We ran r2SCAN, without spin-orbit coupling, at 300 K on Y3InN4 [I4/mmm] and found that its conduction-band density of states effective mass is 0.55 m0 and its valence-band DOS effective mass is 1.51 m0. When AlAgGeO$_4$ [I$\bar{4}$, no. 82] is calculated with r2SCAN+rVV10, the conduction-band density of states effective mass is 0.38 m0, the valence-band DOS effective mass is 12.26 m0, the smallest vertical gap to the next band up among states near the conduction band edge is 4.63 eV, the minimum directional electron effective mass is 0.38 m0, the electron effective mass in the heaviest direction is 0.40 m0 and the splitting between the spin-up and spin-down conduction band minima is 0.00 eV. We ran r2SCAN+rVV10, without spin-orbit coupling, at 300 K on hexagonal AlGaSi₂As₂ [P6₃mc] and found that its conduction-band density of states effective mass is 2.61 m0 and its valence-band DOS effective mass is 1.36 m0. When SnZr$_3$O$_8$ [P$\bar{4}$m2, no. 115] is calculated with a calculation of effective masses (r2SCAN on HSE06's structure, without spin-orbit coupling), the conduction-band density of states effective mass is 0.63 m0, the valence-band DOS effective mass is 3.70 m0, the avg. m$_h$* is 3.69 m0, the smallest vertical gap to the next band up among states near the conduction band edge is 0.23 eV, the minimum directional electron effective mass is 0.50 m0 and the electron effective mass in the heaviest direction is 1.17 m0. When Ge$_2$Si$_2$IBr [P2/m, no. 10] is calculated with r2SCAN, the conduction-band density of states effective mass is 0.50 m0, the valence-band DOS effective mass is 0.73 m0, the smallest vertical gap to the next band up among states near the conduction band edge is 0.11 eV, the minimum directional electron effective mass is 0.10 m0, the splitting between the spin-up and spin-down conduction band minima is 0.00 eV and the energy of the next band above the CBM at the same k-point, relative to the CBM is 0.19 eV. We ran a calculation of effective masses (r2SCAN on HSE06's structure, without spin-orbit coupling) on GaLiO$_2$ [P4$_1$2$_1$2, no. 92] and found that its conduction-band density of states effective mass is 0.42 m0, its valence-band DOS effective mass is 5.43 m0, its avg. m$_h$* is 2.63 m0, its smallest vertical gap to the next band up among states near the conduction band edge is 3.15 eV, its minimum directional electron effective mass is 0.41 m0 and its electron effective mass in the heaviest direction is 0.46 m0. We ran r2SCAN+rVV10 on In$_2$ZnO$_2$F$_4$ [P4$_2$/mnm, no. 136] and found that its conduction-band density of states effective mass is 0.33 m0, its valence-band DOS effective mass is 6.54 m0, its smallest vertical gap to the next band up among states near the conduction band edge is 2.19 eV, its minimum directional electron effective mass is 0.32 m0, its electron effective mass in the heaviest direction is 0.34 m0 and its splitting between the spin-up and spin-down conduction band minima is 0.00 eV. When GeMoN$_4$ [R3m, no. 160] is calculated with r2SCAN, without spin-orbit coupling, at 300 K, the conduction-band density of states effective mass is 3.65 m0 and the valence-band DOS effective mass is 1.28 m0. We ran r2SCAN+rVV10, without spin-orbit coupling, at 300 K on WSBr [F$\bar{4}$3m, no. 216] and found that its conduction-band density of states effective mass is 1.69 m0 and its valence-band DOS effective mass is 20.19 m0. We ran r2SCAN+rVV10, without spin-orbit coupling, at 300 K on SnZrSi$_2$Se$_6$ [P312, no. 149] and found that its conduction-band density of states effective mass is 4.60 m0 and its valence-band DOS effective mass is 3.73 m0. We ran r2SCAN on BaCaMgCd6P6 [P312] and found that its conduction-band density of states effective mass is 0.24 m0, its valence-band DOS effective mass is 0.83 m0, its smallest vertical gap to the next band up among states near the conduction band edge is 0.77 eV, its minimum directional electron effective mass is 0.18 m0, its electron effective mass in the heaviest direction is 0.19 m0 and its splitting between the spin-up and spin-down conduction band minima is 0.00 eV. We ran r2SCAN+rVV10, without spin-orbit coupling, at 300 K on ScGeS$_3$ [P$\bar{3}$1m, no. 162] and found that its conduction-band density of states effective mass is 2.26 m0 and its valence-band DOS effective mass is 4.78 m0. When Bi2CoMnO6 [R3] is calculated with r2SCAN+U, the conduction-band density of states effective mass is 0.88 m0, the valence-band DOS effective mass is 10.90 m0, the smallest vertical gap to the next band up among states near the conduction band edge is 1.32 eV, the minimum directional electron effective mass is 0.68 m0, the electron effective mass in the heaviest direction is 0.72 m0 and the splitting between the spin-up and spin-down conduction band minima is 1.45 eV. We ran r2SCAN+rVV10, without spin-orbit coupling, at 300 K on RbNaNb2Se4 [P-3m1] and found that its conduction-band density of states effective mass is 4.23 m0 and its valence-band DOS effective mass is 0.63 m0. When Pd$_2$KSe$_3$ [P$\bar{3}$m1, no. 164] is calculated with r2SCAN+rVV10, without spin-orbit coupling, at 300 K, the conduction-band density of states effective mass is 2.51 m0 and the valence-band DOS effective mass is 4.66 m0. When V$_4$ZnS$_8$ [F$\bar{4}$3m, no. 216] is calculated with r2SCAN, the conduction-band density of states effective mass is 0.72 m0, the valence-band DOS effective mass is 12.02 m0, the smallest vertical gap to the next band up among states near the conduction band edge is 0.00 eV, the minimum directional electron effective mass is 0.77 m0, the electron effective mass in the heaviest direction is 0.77 m0 and the splitting between the spin-up and spin-down conduction band minima is 0.19 eV.